Simulation summary

* CH2CCC adsorbed on Ru(10-15): r²SCAN+rVV10//rev-vdW-DF2 (remark: the same calculation in rev-vdW-DF2 missed its lab check) formation energy ΔEf with respect to gaseous CH₄ and H₂ 4.32 eV
* dimerized Si(100) (2×1) with a monolayer of H, one on each dimer atom, Co atom (in C5H5Co; bonded to 5 C, and to 3 Si of the surface) of the adsorbed product of the step Si-H* + CoCp2 → Si-Co(C5H5)* + CpH, surface concentration Γ = 0.85 nm⁻²: r²SCAN+rVV10 (remark: the product may have lower forms) length of the shortest cobalt–carbon bond 2.07 Å, length of the longest cobalt–carbon bond 2.15 Å, shortest Co–Si bond length to the surface 2.31 Å, distance from Co to the farthest surface Si atom bonded to it 2.32 Å, perpendicular height above the outermost heavy atom of the adsorbate-free substrate 1.0 Å
* methyl-functionalized amorphous SiO₂ (model of SiOCH) with 2.8 Si-CH₃/nm² and 1.4 OH/nm², reaction O-[C3H9Si]* + AlEt3 → O-AlEt2* + [C3H9Si]Et (AlEt3 = triethylaluminium) at a full inhibitor layer of (dimethylamino)trimethylsilane (bound by SiMe3(NMe2) + H* → SiC3H9* + C2H7N; 0.7 per nm²), at a gas pressure of 10 Pa, in a 1.45 nm² simulation cell: transition-state theory on optB88-vdW//r²SCAN+rVV10 (remark: not checked against measurements; one patch of a glass that a learned potential made; the slab may have a lower form; with estimated vibrations) log10(k/s⁻¹) from the adsorbed state at 250 °C -5.1
* amorphous gallium zinc oxide with an atomic Ga:Zn ratio of 1:1, O atom (neighbours Ga at 1.83 Å (which has 3 O), Ga at 1.86 Å (4 O), Zn at 1.94 Å (4 O); 5.49 Å from the defect) at an O vacancy holding one H (charge 0; as H on metal; the missing O was bonded to 3 Ga; nearest metals Ga at 1.8 Å, Ga at 1.9 Å, Ga at 2.3 Å, Zn at 3.1 Å and Zn at 3.2 Å): HSE06 on r²SCAN geometries (remark: a learned potential made the glass; this form is never the stable one in HSE06) integrated s spin density within the atom's PAW sphere 0.005 electrons, p spin population ρp inside the atom's PAW sphere 0.087 electrons
* InGaZnO₄ in the amorphous phase, O atom (bonded to 1 In and 2 Ga; 2.62 Å from the defect) at interstitial H (charge +1; as a hydroxyl; nearest metals In at 2.4 Å, In at 2.6 Å, Ga at 2.9 Å, In at 3.0 Å and Ga at 3.1 Å): r²SCAN (remark: such values missed their lab check; a learned potential made the glass; the sign means little, as η is near 1) ¹⁷O quadrupolar coupling constant C_Q -4.37 MHz, electric field gradient asymmetry parameter 0.90
* clean Si(001)-2×1, with one Sn atom in the nearest like top site that isn't bonded to the site, reaction PH3(g) → PH2* + H* (dissociative adsorption) at the two atoms of one dimer (bare Si and bare Si), 2.36 nm² cell: HSE06-D3(BJ)//r²SCAN+rVV10 (remark: not checked against measurements; the adsorbed state is at another site) adsorption energy prior to reaction, negative for binding -1.54 eV
* organosilicate glass (SiCOH) with CH3/Si = 2/3 (Si₂₇C₁₈O₄₅H₅₄ model), one Ar atom, most stable location in one simulation box, center-to-nearest-atom distance in undisturbed glass: 2.71 Å, shortest contact: Ar···H 2.83 Å: r²SCAN on r²SCAN+rVV10 geometries (remark: not checked against measurements; the glass is a bond-switching model) incorporation energy E_inc (free-gas reference, negative means bound) 0.01 eV
* reaction Ta(NH2)Cp(CO)* → TaCp(NH)(CO)* + H* on N-terminated ε-TaN(10-11): rev-vdW-DF2 (remark: this method missed its lab check) activation barrier relative to the adsorbed reactant 1.06 eV
* the reaction SiBr4* → SiBr3* + Br* on Si-terminated Mo3Si(110): r²SCAN+rVV10//rev-vdW-DF2 (remark: the same calculation in rev-vdW-DF2 missed its lab check; DFT didn't follow the whole path) activation barrier relative to the adsorbed reactant 0.20 eV, transition-state energy relative to the gas-phase reactant -0.47 eV
* gas-phase reaction Hf(N(CH3)2)3Cp → Hf(N(CH3)2)2(CH3N)Cp + CH3: rev-vdW-DF2//PBE0-D3(BJ) (remark: not checked against measurements) ΔH_298K of reaction 310.6 kJ/mol
* second transition state in the aqueous cleavage of the Si-Ge bond of Si(GeH3)(OH)2-GeH3 (a cluster model of SiGe) by HF with HCl, 3 further explicit waters, etchant at 1 mol/L, its parts already together, associative path; at this point: Si-Ge breaks: ωB97M-V/SMD//B3LYP-D4 Wiberg bond index (WBI) for the Si-Ge bond to the departing group 0.19, IAO partial charge of the central Si 1.52 e, net atomic charge of the leaving Ge from IAO population analysis -0.36 e
* gaseous HfCl2(OMe)2, name: dichlorodimethoxohafnium: PBE0-D3(BJ)//ωB97X-D3(BJ) (remark: not checked against measurements) vertical ionization potential 10.19 eV, adiabatic ionisation potential (AIP) 9.90 eV, adiabatic electron affinity EA_ad 0.13 eV, vertical detachment energy of the anion 1.92 eV
* gaseous MoCl4(NMe2)⁻, triplet, anion of: tetrachloro(dimethylamido)molybdenum: ωB97X-D3(BJ) shortest centre–ligand Mo–Cl bond distance 2.346 Å, longest Mo–Cl distance from the central atom to a ligand 2.400 Å, Mo–N separation 1.867 Å, smallest angle subtended at molybdenum by two bonded chlorine atoms 88 °, largest Cl–Mo–Cl bond angle 168 °, smallest chlorine–molybdenum–nitrogen angle 96 °
* amorphous In-Ga-Zn oxide (In:Ga:Zn = 2:1:3), O atom (bonded to 1 In, 1 Ga and 2 Zn; 2.65 Å from the defect) at an O vacancy holding one H (charge -1; as H on metal; the missing O was bonded to 1 In, 2 Ga and 1 Zn; nearest metals Ga at 1.3 Å, In at 1.7 Å, Zn at 2.7 Å, Ga at 3.1 Å and Zn at 3.3 Å): r²SCAN (remark: such values missed their lab check; a learned potential made the glass; metals trap two of the electrons, and in HSE06 such forms are almost never as stable as charge +1; the sign means little, as η is near 1) ¹⁷O quadrupolar coupling constant C_Q -3.19 MHz, electric field gradient asymmetry parameter 0.93
* the aqueous cleavage of the Mo-O bond of MoO2(OH)-OMoO2OH (a cluster model of MoO3) by NH2OH (by its O), 3 further explicit waters, etchant at 1 mol/L, a path on which the metal first binds the new group: LC-ωPBE-D3(BJ)/SMD//B3LYP-D4 (remark: this method missed its lab check; the change with temperature is unreliable; rough, as its top isn't a saddle; the metal has fewer neighbors than in many solids, so may react far more easily than its film; the metal may hold too few waters; ωB97M-V's barriers on metals are below measured ones; forms with a further bridge, which can be much lower, were left out) log₁₀(k_TST/s⁻¹) per bond (80 °C, [etchant] = 1 M) 6.3
* AlN(0001), with NH2 on three in four of the top Al atoms and NH3 on the rest, carrying the product of Ru(tmm)(CO)3 → Ru(tmm)(CO)2* + CO, reaction Ru(tmm)(CO)2* + H2 → RuH(CO)2(tmm·H)* (and then RuC6H8O2 leaves to the gas), 1.00 nm² cell, gas at 10 Pa: transition-state theory on rev-vdW-DF2//r²SCAN+rVV10 (remark: not checked against measurements; the polar slab has an unscreened field; the precursor's own reaction is doubtful; the saddle may be that of another motion) log10(k/s⁻¹) from the adsorbed state at 250 °C 3.7